Computed values

Compound	Symmetry	Case	Functional	Combined contribution of all nitrogen atoms to the net spin magnetisation [electrons]	Combined contribution of all oxygen atoms to the net spin magnetisation [electrons]	Combined contribution of all silicon atoms to the net spin magnetisation [electrons]
orthorhombic Si2N2O	Cmc21, No. 36	missing oxygen atom, charge state -1, total spin 1/2, approximate point group C1	HSE06	0.26	0.07	0.68
β-Si3N4	-	oxygen in an interstitial position, charge state +1, total spin 1/2, approximate point group C1	PBEsol on HSE06 geometries	0.76	0.20	0.04